| Compound | Symmetry | Theory | Polycrystalline transverse sound velocity [km s⁻¹] | Debye temperature from elastic wave velocities [K] |
|---|---|---|---|---|
| Ni12ZnGe3 | Im-3m, #229 | MACE-MPA-0 (machine-learned potential) | 2.920 | 432.2 |
| SrAgAuSnS4 | C2, #5 | PET-OMat-S+D3(BJ) (machine-learned potential) | 1.415 | 164.7 |